Computed values

Q: What does AM05 give for MgAl2O4 spinel (Fd-3m)?
A: The calculated E$_g$^dir is 5.364 eV.

Task: estimate the LDA result for AgGeP (R3m).
Answer: calculated E$_g$^dir 1.158 eV

Task: estimate the r²SCAN+SOC result for Ru5Al (P-62m) (on the lattice of Cu5Al).
Answer: DOS within ~0.2 eV of E$_F$ 1.035 states/eV per atom

Q: What does r²SCAN give for CuSiP2 (P-4m2)?
A: The ΔH$_f$ is -0.21 eV/atom.

Q: What does rev-vdW-DF2 give for Zr4CdGa (I422) (remark: doubtful: it includes the strain energy of another functional's geometry)?
A: The ΔH$_f$ is -0.19 eV/atom.

Q: What does PBEsol give for Sr$_4$SeS$_5$ (Cm)?
A: The bulk modulus K is 45 GPa.

Q: What does MACE-MPA-0+D3(BJ) (machine-learned potential) give for Zn$_2$SiGePAs$_3$ (P1)?
A: The ΔH$_f$ is -0.17 eV/atom.

Task: estimate the PBEsol result for Al$_3$CuLa$_3$Ge$_2$ (P-62m).
Answer: V/N 21.9 Å³ per atom